First-principles data

Crystal	Space group	Theory	Remark	Enthalpy of mixing ΔH_mix from the F4̄3m end members ScPdNi₄ and ScPdCu₄ [meV per atom]
ScPdCu₃Ni	R3m, No. 160	MS2	doubtful: it includes the strain energy of another functional's geometry	-8.378
ScPdCu₂Ni₂	Imm2, No. 44	LDA	doubtful: it includes the strain energy of another functional's geometry	-9.261